Calculated properties

compound & space group & method & largest atomic moment [μB] & magnetisation [T] & size of the spin polarisation at Fermi level [%] & lead of parallel spins over the best other order [meV per magnetic atom] \\
\hline
copper iron sulfide (Cu$_3$FeS$_4$) & I$\bar{4}$2m, tetragonal & r2SCAN meta-GGA & 3.27 & 0.25 & 79 & 112 \\
FeSn4 & P4/mmm & r2SCAN meta-GGA & 2.73 & 0.00 & 0.00 & -121 \\